{"compound": "MgZnSe2", "space_group": "P-4m2", "system": "interstitial O, an ordered alloy, with the pure elements as reservoirs", "method": "rev-vdW-DF2 with HSE06 band edges", "remark": "a lower state may be missing; not checked against measurements", "formation energy with the Fermi level at midgap [eV]": -0.89, "stable charge state q at midgap E_F [e]": 0.00}
{"compound": "zirconium(IV) silicate", "space_group": "I4_1/amd", "system": "Au_Zr defect, using elemental reference phases for the atomic chemical potentials", "method": "hybrid DFT (HSE06)", "remark": "a hybrid suits this metal reservoir poorly; not checked against measurements", "formation energy with the Fermi level at midgap [eV]": 13.20, "stable charge state q at midgap E_F [e]": -2, "defect formation energy at the valence band maximum (q = +3) [eV]": 13.87, "defect formation energy at the valence band maximum (q = +2) [eV]": 14.11, "defect formation energy at the valence band maximum (q = +1) [eV]": 14.74, "defect formation energy at the valence band maximum (q = 0) [eV]": 15.43}